First-principles data

Q: What does r²SCAN give for WO3 (Imma) (remark: doubtful: it includes the strain energy of another functional's geometry)?
A: The heat of formation is -2.28 eV/atom.
Experimentally, WO3 (monoclinic, P21/c) has a formation enthalpy of -842.7 kJ/mol (298 K).

Q: What does PBEsol give for ordered Ni₂Si₀.₅Ge₀.₅ (P-6m2)?
A: The heat of formation is -0.44 eV/atom.

Q: What does RPBE give for calcium zirconium titanium oxide (Ca₂ZrTiO₆) (P4mm) (remark: doubtful: it includes the strain energy of another functional's geometry)?
A: The heat of formation is -2.95 eV/atom.

Task: estimate the PBEsol result for CuSbTeSe (R3m).
Answer: heat of formation -0.06 eV/atom

Q: What does PBE give for scandium bismuth aluminum oxide (Sc₂BiAlO₆) (R3)?
A: The heat of formation is -2.69 eV/atom.

Q: What does PBEsol give for VCo3Si8 (Cmmm)?
A: The heat of formation is -0.39 eV/atom.

Q: What does LDA give for zirconium tungsten oxide (ZrWO₅) (Amm2) (remark: doubtful)?
A: The heat of formation is -2.93 eV/atom.

Q: What does r²SCAN give for PtNiGeSi (Pmn2₁) (remark: doubtful: it includes the strain energy of another functional's geometry)?
A: The heat of formation is -0.45 eV/atom.

Task: estimate the LDA result for cadmium tantalum oxide (Cd₂Ta₂O₇) (Fd-3m) (remark: doubtful: it includes the strain energy of another functional's geometry).
Answer: heat of formation -2.56 eV/atom

Task: estimate the MACE-MPA-0 (machine-learned potential) result for GePbC (P3m1).
Answer: heat of formation 0.85 eV/atom

Task: estimate the PBE result for ordered Hf₀.₅Zr₀.₅O₂ (R-3m).
Answer: heat of formation -3.46 eV/atom

Task: estimate the rVV10 result for titanium molybdenum sulfide (TiMo₃S₈) (P-6m2).
Answer: heat of formation -1.04 eV/atom